First-principles data

[DFT-PBEsol] Ge2Sb2Se2Te3 (space group Cm), +1.5% biaxial strain in the (100) plane: V/N = 29 Å³ per atom
[SCAN] WN (space group P63/mmc): density of states within about 0.2 eV of the Fermi energy = 0.374 states/eV per atom
[DFT (LDA)] VTa3O8 (space group P2/m): density of states within about 0.4 eV of the Fermi energy = 0.476 states/eV per atom, spin polarization near the Fermi level = 31.76 %, largest local magnetic moment (spin contribution) = 1.610 Bohr magnetons
[DFT-PBEsol] Ir3Gd (space group Pm-3m): V/N = 16 Å³ per atom
[DFT-PBEsol] Si5C3Ge2 (space group P3m1): V/N = 14 Å³ per atom
[DFT-PBE] ZnCd2SeTe2 (space group P3m1) (remark: doubtful: the gap is so narrow that the bands may be inverted): average electron effective mass = 0.06 mₑ
[DFT-PBEsol] Fe4Co3Ni (space group Pmm2), +2% biaxial strain in the (010) plane, other dimensions held (remark: doubtful): ΔE vs. the undeformed cell = 12.62 meV/atom
[DFT (LDA)] NiAs-type NiS, +2.4% biaxial strain parallel to (11-20): density of states within about 0.2 eV of the Fermi energy = 0.580 states/eV per atom, ΔE vs. the undeformed cell = 7.633 meV/atom, average in-plane stress (tensile positive) = 4.102 GPa
[DFT-PBEsol] wurtzite GaAs (space group P63mc), +1.5% uniaxial strain along [0001], other dimensions held: ΔE vs. the undeformed cell = 2.364 meV/atom, uniaxial tensile stress (negative in compression) = 2.194 GPa
[DFT (LDA)] Sn3SeO6 (space group P-1), +0.8% biaxial strain parallel to (001): average electron effective mass = 0.63 mₑ
[DFT-PBE] AlBi2ScO6 (space group R3): V/N = 13 Å³ per atom
[GFN1-xTB (tight binding)] GeSi4 (space group R3m), under uniaxial strain of +2% in the [0001] direction, other dimensions fixed: ΔE vs. the undeformed cell = 4.158 meV/atom, uniaxial tensile stress (negative in compression) = 2.910 GPa
[PET-OMat-S (machine-learned potential)] Cd5MgS6 (space group P31m), under uniaxial strain of +3% in the [0001] direction: V/N = 26 Å³ per atom
[MACE-MPA-0 (machine-learned potential)] ZnGeO2 (space group P4/nmm): V/N = 15 Å³ per atom
[vdW-DF-C09] PdSeS (space group P21/c): theoretical energy gap = 0.0 eV; vs experimental value: PdSeS (PdS2 type): band gap 0.65 eV
[PBEsol+D3] Zn2CdTe3 (space group P3m1), under uniaxial strain of +2% in the [1-100] direction, other dimensions fixed: mh* (harmonic average over directions) = 0.147 mₑ
[DFT-r2SCAN] AlRu (space group P4/mmm), using the RuNi cell parameters: wavenumber of the lowest-lying optical phonon at the Brillouin zone centre (negative if imaginary) = 278.6 cm^-1
[DFT-PBE] TaCuAl2 (space group I4/mmm), +2.25% shear strain between [100] and [001]: average nearest-neighbor distance = 2.694 Å, shortest Cu nearest-neighbour distance = 2.697 Å, first-shell Cu bond distance (max.) = 2.908 Å
[r2SCAN+D3(BJ)] PbCl2-type BaI2, under uniaxial strain of +0.75% in the [100] direction: theoretical direct gap Eg,dir = 3.932 eV
[GFN1-xTB (tight binding)] Al4As3Sb (space group R3m), (0001) in-plane biaxial strain of +2%, no out-of-plane cell relaxation (remark: without LO-TO splitting): maximum zone-center phonon frequency (no LO-TO splitting) = 380 cm^-1
[DFT-PBEsol] MoW3O12 (space group Pmm2), under uniaxial strain of -3% in the [010] direction: uniaxial tensile stress (negative in compression) = -6.586 GPa
[PBE+D3(BJ)] 2H-SnS2, -2.4% biaxial strain parallel to (0001): V/N = 22 Å³ per atom
[AM05] Zr2PbBaO6 (space group Amm2), +3% biaxial strain parallel to (001) (remark: doubtful): mh* (harmonic average over directions) = 1.429 mₑ
[DFT-r2SCAN] half-Heusler TiNiSb: theoretical energy gap = 0.0 eV